The band of the bend of OH bonded to Si (mixed with the rock of CH3 bonded to C; rock of CH2 bonded to C and N; the higher in wavenumber of 2 such; 2 modes per cell) at the reacting site after the step O-H* + SiMe3(NEt2) → O-SiMe2(NEt2)* + CH4 on a-SiO₂ terminated by OH at an areal density of 4.1 nm⁻² (1.5 nm² cell) was studied in r²SCAN+rVV10 (remark: one small patch, and a learned potential made the glass; the product may have lower forms), where its share of the named motion in the band equals 39 %.